- InGaZnO4:Mg (R3m, 11.1% substitution on the Zn site, [Mg] = 1.4×10²¹ cm⁻³), ordered uncharged dopants in a crystal with separate gallium and zinc layers, r2SCAN-optimized lattice of the undoped material, spin-orbit effects ignored: HSE06 on r²SCAN geometries (remark: this method missed its lab check) calculated change in the band gap on doping (between the host-like band edges) 0.091 eV
- Ge (Fd-3m) with Bi on 0.463% of the Ge sites (2.0×10²⁰ cm⁻³), periodic array of neutral dopants, at the undoped r2SCAN lattice, no spin-orbit coupling, conduction band edge taken at L: r2SCAN meta-GGA (remark: the same calculation in HSE06 missed its lab check; the band edge that is followed isn't the host's outermost in this method) calculated change in the band gap on doping (between the host-like band edges) -0.016 eV
- GaAs (F-43m) with Se replacing 3.12% of the As atoms (6.9×10²⁰ cm⁻³), periodically repeated neutral dopants, lattice constants fixed at the undoped r2SCAN values, no SOC: r2SCAN meta-GGA (remark: the same calculation in HSE06 missed its lab check) calculated change in the band gap on doping (between the host-like band edges) -0.031 eV
- SnO2 (P42/mnm) with Ce on 2.08% of the Sn sites (5.7×10²⁰ cm⁻³), periodic array of neutral dopants, at the undoped r2SCAN lattice, no spin-orbit coupling: LAK on r²SCAN geometries (remark: the same calculation in HSE06 missed its lab check) calculated change in the band gap on doping (between the host-like band edges) 0.125 eV
- Bi-substituted Si3Ge (P-4m2, 2.08% of Si atoms replaced, dopant density 7.5×10²⁰ cm⁻³), ordered alloy, periodic array of neutral dopants, site beside 2 Si and 2 Ge, at the undoped r2SCAN lattice, site symmetry mm2, no spin-orbit coupling: HSE06 on r²SCAN geometries (remark: this method missed its lab check; another form is close in energy, and other methods may prefer it) calculated change in the band gap on doping (between the host-like band edges) -0.029 eV
- P42/mnm phase of SnO2 in which germanium substitutes for 3.12% of the tin atoms (8.6×10²⁰ dopants per cm³), periodically repeated neutral dopants, lattice constants fixed at the undoped r2SCAN values, no SOC: HSE06 on r²SCAN geometries (remark: this method missed its lab check) calculated change in the band gap on doping (between the host-like band edges) -0.102 eV
- B-substituted Si3Ge (P-4m2, 2.08% of Ge atoms replaced, dopant density 2.5×10²⁰ cm⁻³), non-SOC calculation, ordered alloy host at its undoped r2SCAN lattice constants, periodic neutral impurity array: r2SCAN meta-GGA (remark: the same calculation in HSE06 missed its lab check) calculated change in the band gap on doping (between the host-like band edges) 0.000 eV
- InAs (F-43m) with Si replacing 3.7% of the As atoms (6.6×10²⁰ cm⁻³), periodic impurity array (q = 0), undoped r2SCAN+rVV10 latt. params., w/o SOC: LAK on r²SCAN geometries (remark: the same calculation in HSE06 missed its lab check) calculated change in the band gap on doping (between the host-like band edges) -0.022 eV
- GaAs:Sn (F-43m, [Sn] = 1.4×10²¹ cm⁻³, 6.25% of the Ga sublattice), periodically repeated neutral dopants, lattice constants fixed at the undoped r2SCAN values, no SOC: LAK on r²SCAN geometries (remark: the same calculation in HSE06 missed its lab check) calculated change in the band gap on doping (between the host-like band edges) -0.066 eV
- InGaZnO4 (R3m) with Ti on 25% of the Ga sites (3.1×10²¹ cm⁻³), crystal with Ga and Zn in separate layers, periodic array of neutral dopants, at the undoped r2SCAN lattice, no spin-orbit coupling: r2SCAN meta-GGA (remark: the same calculation in HSE06 missed its lab check; dopant states pin the Fermi level, so the carrier count is an estimate) calculated change in the band gap on doping (between the host-like band edges) 0.310 eV
- SiGe (F-43m) with Bi replacing 3.7% of the Ge atoms (8.7×10²⁰ cm⁻³), non-SOC calculation, ordered alloy host at its undoped r2SCAN lattice constants, periodic neutral impurity array: TASK on r²SCAN geometries (remark: the same calculation in HSE06 missed its lab check) calculated change in the band gap on doping (between the host-like band edges) -0.093 eV
- 4H-SiC (P63mc) doped with phosphorus to 3.0×10²¹ cm⁻³ (6.25% of the silicon sites), neutral dopant in a periodic supercell, quasi-cubic site with 4 C neighbors, undoped r2SCAN lattice parameters, 3m site symmetry, without SOC: TASK on r²SCAN geometries (remark: the same calculation in HSE06 missed its lab check; another form is close in energy, and other methods may prefer it) calculated change in the band gap on doping (between the host-like band edges) -0.094 eV